DFT results

Calculations on gaseous Hf(iPr)(OMe)3 (name: isopropyltrimethoxohafnium) with r²SCAN-D4//ωB97X-D3(BJ) (remark: not checked against measurements) yield a vertical ionization energy of 7.77 eV and an adiabatic ionization energy of 7.00 eV. With r²SCAN+rVV10//rev-vdW-DF2, we obtain for bond scission in adsorbed AlH2(N(CH3)2) yielding the adsorbates AlH2 and N(CH3)2 on the W(110) facet (remark: this method puts whole depositions too far uphill) a reaction energy with each species adsorbed separately of 0.04 eV. With r²SCAN+rVV10//rev-vdW-DF2, we obtain for NH-covered Si-terminated Mo5Si3(110) (in-plane cell area 1.01 nm²) (remark: not checked against measurements; the surface itself rearranges; at best metastable in rev-vdW-DF2; lies above a mixture of thinner and denser layers in rev-vdW-DF2) a mean reaction energy per adsorbate for forming the adlayer from NH3(g) and H2(g), at 17.9 nm⁻² of 0.04 eV. Calculations on a Cl atom (bonded to 3 Cu of the surface) of reacted POCl3 (split into Cl2OP (on Cu) and Cl (on Cu)) on adsorbate-free Cu(111) (surface coverage 1.14 nm⁻²) with r²SCAN on r²SCAN+rVV10 geometries (remark: other products may be lower) yield a ground-state Bader charge of Cl of -0.53 e, a final-state partial charge on Cl from Bader analysis, including the charge of the core hole of -0.02 e and a screening electrons gained by the adsorbate with the core hole (Bader count, which overstates charge transfer) of 0.55. With HSE06 on r²SCAN geometries, we obtain for an O atom (bonded to 3 In and 1 Zn; 2.59 Å from the defect) at an O vacancy holding two H (charge +2; as one H on metal and a hydroxyl; the missing O was bonded to 2 In and 1 Zn; nearest metals In at 2.1 Å, Zn at 2.1 Å, In at 2.2 Å, Ga at 2.9 Å and Zn at 3.4 Å) in InGaZnO4 (amorphous, quench rate = 3 K/ps) (remark: such values missed their lab check; a learned potential made the glass) a ¹⁷O C_Q of -2.68 MHz. Calculations on CHCHCHCHCHC adsorbed on the Si-terminated (112) surface of tetragonal MoSi2 with rev-vdW-DF2 (remark: this method missed its lab check) yield a formation energy referenced to gas-phase CH4 and H2 of 6.42 eV. With HSE06-D3(BJ)//r²SCAN+rVV10, we obtain for the reaction AlH* + F* + SiH4(g) → AlH2* + SiH3F(g) at a top Al atom (originally bonded to 3 F and 3 O) on fluorinated α-Al2O3(0001), with 10.2 F per nm² (in a rebuilt form of the surface, 1.37 nm² cell) (remark: not checked against measurements; a state may be metastable; the starting site has a lower form; the surface has many rebuilt forms, and lower ones may exist) an energy change on ligand uptake of 1.54 eV. With HSE06 hybrid DFT, we obtain for Si-substituted wurtzite AlN (cation-site fraction 12.5%) with compensating cation vacancies (cation-site fraction 4.17%) (zero pressure, one Al40Si6N48 SQS) a basal-plane static dielectric constant at fixed strain of 7.91 and a static relative permittivity εr along c at constant strain of 9.46. With ωB97M-V//ωB97X-D3(BJ), we obtain for the Cl-loss channel forming ZrClBr2⁻ in DEA to gaseous ZrCl2Br2 (remark: not checked against measurements; a ground state's spin is unsure) a 0 K thermochemical threshold energy of 3.34 eV. Calculations on the cleavage of the Hf–O bond of the hafnium silicate cluster model HfF3-OSi(OH)3 by HF2⁻ in water (3 extra explicit H2O, [etchant] = 1 M, incoming ligand coordinates to the metal first) with PBE0-D3(BJ)/SMD//B3LYP-D4 (remark: this method missed its lab check; the change with temperature is unreliable; the metal has fewer neighbors than in many solids, so may react far more easily than its film; the metal may hold too few waters; ωB97M-V's barriers on metals are below measured ones; forms with a further bridge, which can be much lower, were left out) yield a log10 of the reaction rate per bond in 1/s from the Eyring equation at 80 °C with 1 M etchant of 5.6. With r²SCAN with semicore states, we obtain for a Ga atom (bonded to 4 O at 1.80 to 1.88 Å) in amorphous In-Ga-Zn-O (In:Ga:Zn = 3:1:2) (melt-quench model no. 3, without defects) (remark: such values missed their lab check; a learned potential made the glass) a ⁷¹Ga quadrupolar coupling constant C_Q of 11.3 MHz. With r2SCAN meta-GGA, we obtain for an O vacancy with 2 Cl added, near the interface between amorphous SiO2 and the amorphous InGaZnO4 beneath it (model 2) (within non-crystalline InGaZnO4, 1.2 Å from interface no. 1) (remark: one site in one model; the defect moves or rebonds away from this site; a nearby site is lower; a lower structure may be missing; includes a wider rearrangement of the stack; not checked against measurements) an E_bind(2 Cl) referenced to free atoms, positive for binding, q = +2 for both initial and final states of 3.82 eV, an Eb relative to 2 free Cl atoms (positive if bound), EF at the VBM of a-InGaZnO4 of 3.82 eV, a passivation energy gain relative to 2 free Cl atoms (positive = bound), for a midgap Fermi level in a-InGaZnO4 of 4.44 eV and an energy released on binding 2 free Cl atoms, for EF = E_CBM of amorphous InGaZnO4 of 5.95 eV.